| Compound | Space group | Case | Theory | Remark | Result |
|---|---|---|---|---|---|
| zinc-blende SiGe | F-43m | vacancy of Ge next to interstitial O, an ordered alloy, in its lowest form at each charge | HSE06 | not checked against measurements | ΔE^f (q = 0, hydrostatic, ΔV/V_0 = -1.5%) -153 meV; ΔE^f (q = 0, hydrostatic, ΔV/V_0 = +1.5%) 133 meV; formation energy shift for q = 0 under -2% in-plane biaxial strain on (001), energetically preferred orientation -775 meV; formation energy shift for q = 0 under +2% in-plane biaxial strain on (001), energetically preferred orientation -2 meV; strain-induced shift in formation energy for the lowest-energy defect orientation, uniaxial stress along [110], -1% strain, q = 0 -189 meV; strain-induced shift in formation energy for the lowest-energy defect orientation, uniaxial stress along [110], +1% strain, q = 0 1 meV |
| β-Ga₂O₃ | - | Zn substitutional on Ga (Zn_Ga), tetrahedral Ga position, defect charge -1, defect conc. 1E20/cm³, carrier–phonon scattering omitted, directional avg. | HSE06 (partly with r2SCAN force constants) + T-matrix and Boltzmann transport | the same calculation in r2SCAN missed its lab check on dopants that give free carriers; the defect's scattering is probably a little low; probably a little high, from the phonon mesh | phonon thermal conductivity degradation (T = 300 K) 4.6 %; 300 K thermal resistivity rise due to defects 3.0 m K/kW |
| TiRu | Pm3̄m | Al diffusing by the vacancy mechanism, at a Ti lattice site with a paired Ti vacancy, rich limits bounded by the pure elements or by spontaneously forming vacancies, no competing compounds included | PBEsol on r2SCAN geometries | the same calculation in r2SCAN missed its lab check; an upper bound; diffusion in real samples may be far faster | diffusion activation energy at the equilibrium vacancy concentration under Ru-rich conditions 5.07 eV; diffusion activation energy at the equilibrium vacancy concentration under Ti-rich conditions 6.58 eV |
| aqueous conversion of [ZrF(OH)(H2O)6]²⁺ (dodecahedral, singlet) to [ZrF(OH)(H2O)5]²⁺ (pentagonal bipyramidal, singlet) | - | any H2O consumed or released counted as liquid water | ωB97M-V/SMD//B3LYP-D4 with no outer waters | not checked against measurements | standard Gibbs energy change (ΔG°, 25 °C) -9.0 kJ mol⁻¹ |
| clean Si(100)-p(2×2) with buckled dimers | - | PCl3 adsorbed, 1.18 nm² slab cell, gas phase at 10 Pa | transition-state theory on optB88-vdW//r2SCAN+rVV10 | not checked against measurements | log₁₀ of the equilibrium fractional surface coverage of the undissociated molecule at 250 °C, reactions excluded -4.3 |
| clean monoclinic HfO₂(1̄11) | - | ordered monolayer of the phosphonic acid C4H11O3P (R-PO(OH)2 → RPO3H* + H*, R = butyl, H* on a surface anion), 2-molecule cell, 4.58 molecules/nm² | BEEF-vdW on rev-vdW-DF2 geometries | not checked against measurements; a proton has passed between the heads, so the equation gives their average form | energy of reaction per attached molecule starting from the unfunctionalised substrate and the gas (negative if downhill) -2.30 eV |
| amorphous InGaZnO4 of low density (4.75 g/cm³) | - | O atom (bonded to 3 In; 3.05 Å from the defect) at an O vacancy (charge 0; the missing O was bonded to 3 In; nearest metals In at 1.9 Å, In at 2.0 Å, In at 3.0 Å, Zn at 3.3 Å and In at 3.6 Å) | LAK on r2SCAN geometries | such values missed their lab check; a learned potential made the glass | ¹⁷O NMR quadrupolar coupling parameter C_Q 3.73 MHz |
| polar o-HfO₂ co-doped on the cation sublattice with Al (3.12%) and Nb (3.12%) | - | zero stress, one Hf₃₀AlNbO₆₄ SQS supercell, coherent switching, oxygen moving across the cation planes, Pbcm pathway | LDA | the same calculation in r2SCAN+rVV10 missed its lab check; real films switch at far lower fields | ideal coercive field from the steepest point of the switching energy profile, forward 17.7 MV/cm; ideal coercive field from the steepest point of the switching energy profile, backward 16.9 MV/cm |
| first intermediate in the aqueous cleavage of the Si-F bond of Si(OSiH3)2(OH)-F (a cluster model of fluorinated SiO2) by water | - | 3 further explicit waters, in pure water, associative path; at this point: adduct | B3LYP-D4/C-PCM | - | Si–F distance to the leaving group 1.719 angstrom |
| reaction Ti(N(CH3)2)2* + H* → Ti(N(CH3)2)* + HN(CH3)2* on N/Ti-terminated TiN(100) | - | - | harmonic transition-state theory on r2SCAN+rVV10//rev-vdW-DF2 | the same calculation in rev-vdW-DF2 missed its lab check on barriers; the saddle is only one stage's, and another may be higher; DFT didn't follow the whole path | log10 of the forward rate constant in site⁻¹ s⁻¹ at 200 °C and unit coverages -7.3; log10 of the forward rate constant in site⁻¹ s⁻¹ at 300 °C and unit coverages -3.6; log10 of the forward rate constant in site⁻¹ s⁻¹ at 400 °C and unit coverages -1.1; log10 k_b (s⁻¹ per site, unit coverages) at 300 °C 7.9 |
| gaseous ScCp3 | - | - | PBE0-D3(BJ) | - | static dipole moment 0.00 D; highest occupied molecular orbital (HOMO) level -5.31 eV; theoretical ΔE_HOMO-LUMO 3.80 eV; zero-point vibrational energy 664.6 kJ mol⁻¹; standard entropy S° at 298 K 475 J/(mol K) |
| step in which adsorbed MoBr₄ and adsorbed Al react to give adsorbed MoBr₃ and adsorbed AlBr on Mo(110) | - | - | harmonic transition-state theory on RPBE//rev-vdW-DF2 | close to its periodic image, so may depend on the cell's size; a reactant or product has no intact minimum; further bonds break past the saddle | log10 of the forward rate constant in site⁻¹ s⁻¹ at 200 °C and unit coverages 8.0; log10 of the forward rate constant in site⁻¹ s⁻¹ at 300 °C and unit coverages 8.8; log10 of the forward rate constant in site⁻¹ s⁻¹ at 400 °C and unit coverages 9.4 |
| the reaction cyclo[CH(O)CHCH2CH2CHCH]* → chd* + O* on Ir(111) | - | chd: 1,3-cyclohexadiene | optB88-vdW//rev-vdW-DF2 | not checked against measurements | surface reaction energy ΔE, each adsorbate in its own cell -0.52 eV |
| amorphous Ga-Zn oxide (Ga:Zn = 2:1) | - | Ga atom (neighbours O at 1.83, 1.84 and 1.97 Å; nearest metal Zn at 2.70 Å; 1.96 Å from the defect) with the most spin in its sphere at an O vacancy (charge +1; the missing O was bonded to 3 Ga; nearest metals Ga at 1.5 Å, Ga at 2.0 Å, Ga at 2.9 Å, Zn at 3.4 Å and Ga at 3.5 Å) | LAK on r2SCAN geometries | a learned potential made the glass; this form is never the stable one in HSE06 | spin-up minus spin-down s-electron count in the atomic PAW sphere 0.057 electrons; p-projected spin density integrated over the atomic PAW sphere 0.088 electrons; d-projected spin population within the atomic PAW sphere 0.011 electrons |
| clean hexagonal La₂O₃(0001) surface | - | top La atom (originally bonded to 6 O) carrying 3 Cl and 2 PMe3 (the surface has 3 H on its O atoms), 1.20 nm^2 surface supercell | r2SCAN+rVV10 | a state may be metastable | QTAIM charge of the La atom 2.11 e; overall QTAIM (Bader) charge of the ligands -2.28 e; distance the La atom is displaced outwards 1.52 angstrom; length of the shortest bond between La and a surface atom 2.33 angstrom; number of surface atoms still bonded to the La atom 3 |
| initially bare α-quartz SiO2(0001), closed by siloxane bridges, after adsorbing 4.9 HCl per nm² | - | 1.44 nm² cell | r2SCAN+rVV10 | a rebuilt layer, which a real surface needn't reach | ΔE_vac vs. the unmodified surface (referenced to the potential deep in the slab) -0.66 eV |
| reaction Rh(Me-amd)* → Rh(CH3NC(CH2)NCH3)* + H* on Si-terminated MnP-type RhSi(011) (axes b < a < c) | - | Me-amd: N,N'-dimethylacetamidinate | rev-vdW-DF2 | this method missed its lab check | energy barrier for the surface reaction from the adsorbed initial state 1.33 eV |
| SiI₂N(CH₃)₂* → N(CH₃)₂* + SiI₂* on Si-terminated Mo₃Si(110) | - | - | harmonic transition-state theory on rev-vdW-DF2 | this method missed its lab check on barriers | log10(k_f/s⁻¹) at 200 °C 3.8; log10(k_f/s⁻¹) at 300 °C 5.2; log10(k_f/s⁻¹) at 400 °C 6.1; log10 k_b (s⁻¹ per site, unit coverages) at 300 °C 7.5 |
| the reactant complex of the gas-phase ligand exchange VOCl3 + Al(CH3)3 → VO(CH3)Cl2 + Al(CH3)2Cl | - | singlet | PW6B95-D3(BJ)//ωB97X-D3(BJ) | not checked against measurements | relative enthalpy at 298 K (vs. separated reactants) -44.6 kJ mol⁻¹ |
| the gas-phase dissociative ionization e⁻ + AlH3(NH3) → AlH2(NH3)⁺ + H + 2 e⁻ | - | - | ωB97M-V//ωB97X-D3(BJ) | not checked against measurements | thermochemical threshold at 0 K 9.21 eV |
| aqueous [Ir(NH₃)(OH)(H₂O)₄]²⁺ ion | - | singlet state, octahedral geometry | ωB97M-V/SMD//B3LYP-D4 with no outer waters | - | Ir partial atomic charge (IAO) 1.31 e; intrinsic atomic orbital charge on the ammonia ligand 0.36 e; IAO fragment charge of the hydroxido ligand -0.56 e; mean IAO partial charge on the H₂O ligands 0.22 e; most positive H atomic charge (IAO) 0.452 e |
| Ta-for-Li substitution at a (112̄0)-plane 180° domain wall in the R3c phase of LiTaO₃ | - | Y wall, defect charge +4, fractional position (0.25, 0.25, 0.25) in the non-polar parent's rhombohedral cell, areal density one defect per 81 Å² | r2SCAN+rVV10 | not checked against measurements; the periodic cell distorts the wall's potential step; uncorrected for its images' field, which can attract the wall | barrier to the wall stepping through the defect in the more favourable direction 1.217 eV; energy barrier for the domain wall to step through the defect in the harder direction 1.235 eV; E_a for domain-wall motion past the defect (overall, easy direction) 1.244 eV; largest overall uphill energy for the domain wall to get past the defect, harder of the two directions 1.287 eV |
| adsorbed PF₃ on the Al-terminated (100) surface of RuAl at a preadsorbed Al coverage of 7.4 atoms nm⁻² | - | cell cross-section 1.07 nm^2 | r2SCAN+rVV10//rev-vdW-DF2 | the same calculation in rev-vdW-DF2 missed its lab check on clean surfaces; an adsorbate has partly split; an adsorbed state may be short-lived | adsorption energy relative to that on the clean surface (positive = destabilized) 0.85 eV |
| O₂ as a molecular interstitial in an amorphous oxide with cation composition Ga:Zn = 1:5 | - | adjacent to a void, where the 0 charge state is a spin-triplet O₂ molecule with one O coordinated to Zn at 2.49 Å and the other to no cation, E_F at the conduction band edge, with respect to gaseous O₂ | HISS | a learned potential made the glass; not checked against measurements, and a related check on crystals missed; without dispersion; one site in one model | E^f (q = 0) 0.42 eV; E^f (q = -1) -0.59 eV; E^f (q = -2) -1.55 eV |